{"formula": "MgTiRh6B", "sg": "F-43m", "xc": "r²SCAN", "E_form [eV atom⁻¹]": -0.56}